Calculations on Be vacancy in Cd3BeTe4 (P-43m) (in the growth that favours it most) with r2SCAN+rVV10 with HSE06 band edges (remark: further charges may be stable) yield a formation energy with the Fermi level at midgap of 0.43 eV. Calculations on the hexagonal Y$_2$PTe(10-11) surface (P6$_3$/mmc, #194) (a half-occupied layer of P termination above Te) with r2SCAN+rVV10 yield a mean of the two principal surface stresses (tension positive) of 0.2 N/m. With r2SCAN with HSE06 band edges, we obtain for the point defect $\mathrm{Ni_{Lu}}$ in rhombohedral LuBi(BO$_3$)$_2$ (R-3, #148) a (+/0) CTL above the VBM of 0.82 eV, a (+/0) CTL below the CBM of 4.43 eV, a (0/-) CTL above the VBM of 1.16 eV, a (0/-) CTL below the CBM of 4.08 eV, a (-/3-) CTL above the VBM of 4.36 eV and a (-/3-) CTL below the CBM of 0.89 eV. With r2SCAN+rVV10 with HSE06 band edges, we obtain for Sb on Te's site in KNaTe (Pnma) (in the growth that favours it most) a formation energy with the Fermi level at midgap of 0.72 eV. Calculations on the point defect $\mathrm{V_{Se}}$ in orthorhombic Ag$_2$SnSeS$_2$ (Cmc2$_1$, #36) with r2SCAN+rVV10 with HSE06 band edges (remark: further charges may be stable) yield an unpaired electron number in the q = 0 state of 0.00 and an unpaired electron number in the q = -1 state of 1. Calculations on the point defect $\mathrm{V_{Br}}$ in monoclinic K$_2$(OH)Br (P2$_1$/m, #11) (in the growth that favours it most) with r2SCAN with HSE06 band edges yield an E$_f$(q = +1, E$_F$ = E$_{VBM}$) of -3.60 eV, an E$_f$(q = 0, E$_F$ = E$_{VBM}$) of 0.35 eV and an E$_f$(q = -1, E$_F$ = E$_{VBM}$) of 5.56 eV. With r2SCAN+rVV10 with HSE06 band edges, we obtain for the point defect $\mathrm{V_{Te}}$ in cubic NaPrTe$_2$ (Fd-3m, #227) (remark: further charges may be stable) an unpaired electron number in the q = +2 state of 0.00 and an unpaired electron number in the q = +1 state of 1. Calculations on a dilute Sb solute in Nb5Si3 (P63/mcm) with DFT (r2SCAN) (remark: it replaces Si) yield an E$_{sol}$ at the solubility limit of 0.84 eV and a solute misfit volume of 8.8 Å³ per solute atom.